Formula  Symmetry  Case  Functional  Remark  Mean Fermi speed [10⁵ m/s]
TiAl3-type TaGa3  -  +2.4% biaxial strain in the (001) plane, other dimensions held  PBEsol+SOC  doubtful  3.450
orthorhombic ZnCu  Pmma  on the lattice of AlCu  PBE  doubtful  10.18